Simulation summary

[r2SCAN] low-density amorphous InGaZnO4 (4.75 g/cm³), O atom (bonded to 1 In and 3 Zn at 1.90 to 2.15 Å), defect-free, melt-quenched sample 2 (remark: such values missed their lab check; a learned potential made the glass): C_Q(¹⁷O) = 1.40 MHz, EFG tensor asymmetry = 0.54